First-principles data

crystal, system, theory, remark, ω_max of H (harmonic) [cm^-1], net Bader charge of H [e]
H_i in amorphous InGaZnO₄ with a low mass density of 5.53 g/cm³, "charge state -1, H bonded to two In atoms (1.87 and 2.16 Å), closest O 2.59 Å away from H", r²SCAN, a learned potential made the glass; this method's wavenumbers just missed their lab check, 1316, -0.46
O vacancy holding one H in amorphous In-Ga oxide (In:Ga = 1:1), "defect charge -1, Ga–H bond of 1.56 Å, H to nearest O 2.77 Å", r²SCAN, a learned potential made the glass; this method's wavenumbers just missed their lab check, 1880, -0.40
"H_i defect in amorphous In-Zn oxide, cation ratio In:Zn = 5:1", "defect charge -1, Zn–H bond of 1.61 Å, H to nearest O 2.79 Å", r²SCAN, a learned potential made the glass; this method's wavenumbers just missed their lab check, 1524, -0.44
H_O (one H on an O site) in amorphous In-Ga-Zn oxide with In:Ga:Zn = 4:1:1, "defect charge +1, Ga–H bond of 1.58 Å, H to nearest O 2.65 Å", r²SCAN, a learned potential made the glass; this method's wavenumbers just missed their lab check, 1808, -0.42